Computed values

Si: silicon with 1 B and 1 F added, and 3 Si removed, in charge state −1, structure 4da3d6 was studied in PBEsol, where its energy from the start equals -0.03 eV.